{"formula": "Ni3Si", "sg": "Pm-3m", "case": "one added atom of sodium, kick-out configuration on an Ni site", "xc": "r2SCAN meta-GGA", "QTAIM atomic charge q(Na) [e]": 0.74, "atomic magnetic moment of sodium [Bohr magnetons]": 0, "defect relaxation volume [Å³]": 25.8, "closest Na-Ni contact [Å]": 2.54, "closest Na-Si contact [Å]": 2.65}
{"formula": "an extra Na atom in amorphous Sc2O3", "case": "charge +1, mean over cells", "xc": "r2SCAN meta-GGA", "remark": "a learned potential made the glass", "Bader charge of Na at the transition state of migration [e]": 0.83, "total magnetic moment at the transition state of migration [Bohr magnetons]": 0.0, "Na nearest-neighbor distance at the top of the migration barrier [Å]": 2.06, "E_strain of the glass (transition state of migration) [eV]": 1.88}
{"formula": "ZrC", "sg": "Fm-3m", "case": "interstitial sodium atom (Na_i)", "xc": "r2SCAN meta-GGA", "QTAIM atomic charge q(Na) [e]": 0.70, "atomic magnetic moment of sodium [Bohr magnetons]": 0, "defect relaxation volume [Å³]": 16.3, "closest Na-C contact [Å]": 2.16, "closest Na-Zr contact [Å]": 2.31}
{"formula": "Na on Hf's site in amorphous Hf41Si11N48", "case": "mean over sites", "xc": "r2SCAN meta-GGA", "remark": "a learned potential made the glass", "electrons lost by Na according to Bader charge analysis [e]": 0.83, "atoms-in-molecules (AIM) volume of Na [Å³]": 7.5, "local moment on the Na atom [Bohr magnetons]": 0, "NN distance around Na [Å]": 2.29}
{"formula": "MoP", "sg": "P-6m2", "case": "vacancy-assisted sodium migration, substitutional on the Mo site, paired with V_Mo", "xc": "r2SCAN meta-GGA", "remark": "a structure wasn't relaxed in its final electronic state", "Bader charge of Na in the lowest-energy configuration [e]": 0.79, "μ(Na) in the lowest-energy state [Bohr magnetons]": 0, "relaxation volume in the lowest-energy state [Å³]": 4.8, "d_min(Na-P) in the lowest-energy configuration [Å]": 2.55, "d_min(Na-Mo) in the lowest-energy configuration [Å]": 3.18}